Nb2CrAg [P4/mmm]
functional: MACE-MPA-0 (machine-learned potential)
volume: 16.5 Å³ per atom

Fe4PtNi3 [C2/m]
functional: EAM (force field)
volume: 11.5 Å³ per atom